DFT results

* tetragonal Ag2HgGeSe4 (I-42m), using the K2HgGeSe4 cell parameters: DFT-HSE06 calculated smallest direct gap 0.966 eV
* NaSc2NbO6 (R3): DFT-r2SCAN static dielectric constant 18